{"formula": "cubic Laves phase YbCo2", "xc": "DFT (r2SCAN)", "log moment slope with log volume": 0.65, "hydrostatic bulk modulus [GPa]": 117}
{"formula": "Mg2BeBr6", "sg": "C2/c, monoclinic", "xc": "r²SCAN+rVV10", "energy of formation [eV/atom]": -1.43}
{"formula": "Mn2MoSe4", "sg": "P1, triclinic", "xc": "DFT (r2SCAN)", "net moment [μB/atom]": 0.00}
{"formula": "Fe3O4F2", "sg": "C2/m, monoclinic", "xc": "r²SCAN+U", "mean electron mass [m_e]": 0.96}
{"formula": "Rb2VBr2Cl4", "sg": "I4/mmm", "xc": "r²SCAN+U+rVV10", "effective density of valence states at 300 K [per cm³]": 7.4e+19, "distance to the next valence band of its spin [eV]": 0.01, "distance to the valence top of the other spin [eV]": 0.08}
{"formula": "La3N2", "sg": "R-3m, rhombohedral", "xc": "r²SCAN+rVV10", "electrons per atom (filled shells, La 5d)": 1.7, "band centre from the Fermi level (filled shells, La 5d) [eV]": -2.31, "electrons per atom (filled shells, La 4f)": 0.2, "band centre from the Fermi level (filled shells, La 4f) [eV]": -2.44, "electrons per atom (filled shells, N 2p)": 3.9, "band centre from the Fermi level (filled shells, N 2p) [eV]": -3.24}
{"formula": "LiInGe2O6", "sg": "C2/c", "xc": "DFT (r2SCAN)", "electrons per atom (filled shells, Ge 4p)": 1.0, "band centre from the valence band top (filled shells, Ge 4p) [eV]": -3.83, "electrons per atom (filled shells, O 2p)": 5.0, "band centre from the valence band top (filled shells, O 2p) [eV]": -2.08}
{"formula": "BaPt2Al", "sg": "R-3m", "xc": "DFT (r2SCAN)", "energy of formation [eV/atom]": -0.96}